At the one-shot HSE06 on r²SCAN+rVV10 orbitals and geometries level, a free-standing (100) slab of polar orthorhombic (Pca21) Hf<sub>0.5</sub>Zr<sub>0.5</sub>O<sub>2</sub> with 6 cation layers (polar along c, Hf and Zr ordered in alternate layers, after adsorption of 3 H<sub>2</sub>O on each face of the 26 Å² cell) (remark: not checked against measurements; some molecules are loosely bound and turn easily; sensitive to the arrangement of H) shows a change in ionization potential relative to the bare film (from the bulk VBM, averaged over both surfaces) of -1.99 eV.
According to one-shot HSE06 on r²SCAN+rVV10 orbitals and geometries, a free-standing (010) film of 6 cation layers cut from polar orthorhombic (Pca21) ZrO2 (polar axis c, with 2 × (O replaced by NH) on each face per 27 Å² cell) (remark: not checked against measurements; sensitive to the arrangement of H) has a change in ionization potential relative to the bare film (from the bulk VBM, averaged over both surfaces) of -1.46 eV.